DFT results

Task: estimate the LDA result for a sheet of BiSb3SeTe5 (space group Cm) (2 layers).
Answer: computed band gap Eg 0.42 eV

Task: estimate the r²SCAN result for the EuIn4 (110) surface (space group C2/m, monoclinic) (8.8 Å film).
Answer: computed band gap Eg 0.00 eV